DFT (r2SCAN) gives the Ti<sub>Si</sub>–Vac<sub>C</sub> complex in 4H-CSi (P6<sub>3</sub>mc) (4H structure, charge state -2, at the carbon site coordinated by 4 Si at 1.88 to 1.90 Å and the silicon site coordinated by 4 C at 1.88 to 1.89 Å) a mean Bader charge per atom for 3 Si atoms lying 2.1 Å from the defect center of 1.66 e, a mean Bader charge per atom for 3 C atoms lying 2.6 Å from the defect center of -2.59 e, a Bader charge on a single C atom at 3.0 Å from the defect centre of -2.74 e, a mean Bader charge per atom for 2 C atoms lying 3.2 Å from the defect center of -2.74 e, a mean Bader charge per atom for 4 Si atoms lying 3.3 Å from the defect center of 2.74 e and a mean Bader charge per atom for 2 C atoms lying 3.5 Å from the defect center of -2.73 e.
r2SCAN on r2SCAN+rVV10 geometries predicts that a Si atom (in a molecule with no bond to the surface; bonded to 3 O and C) of intact adsorbed Si(nPr)(OMe)3 on OH-terminated α-cristobalite SiO<sub>2</sub>(101) bearing 4.9 single Si–OH groups per square nanometer (θ = 0.61 nm⁻²) has a ground-state Bader charge of Si of 3.09 e, a q<sub>Bader</sub>(Si) with the core hole (hole charge included) of 2.92 e and an extra electrons in the adsorbate's Bader volumes with the core hole relative to the ground state (overestimate of charge transfer) of 0.07.
r2SCAN on r2SCAN+rVV10 geometries gives a Si atom (in SiH3; bonded to 3 H, and to O of the surface) of reacted SiH4 (split into SiH3 (on O) and H (on Zn)) on clean wurtzite ZnO(10-10) (θ = 0.75 nm⁻²) (remark: other products may be lower) a ground-state Bader charge of Si of 2.76 e, a q<sub>Bader</sub>(Si) with the core hole (hole charge included) of 2.13 e and an extra electrons in the adsorbate's Bader volumes with the core hole relative to the ground state (overestimate of charge transfer) of 0.41.
r2SCAN on r2SCAN+rVV10 geometries predicts that a surface Si atom (bonded to 2 Si and Ge, and to F of the adsorbate; 3.0 Å below the adsorbate-free surface's top heavy atom) beside reacted SF6 (split into F4S (with no bond to the surface) and 2 × F (on Si)) on Si<sub>0.5</sub>Ge<sub>0.5</sub>(100) with Si–OH and Ge–H on every dimer, alternating sides along the dimer row (θ = 0.82 nm⁻²) (remark: one random arrangement of the alloy; other products may be lower) has a ground-state Bader charge of Si of 0.81 e and a q<sub>Bader</sub>(Si) with the core hole (hole charge included) of -0.17 e.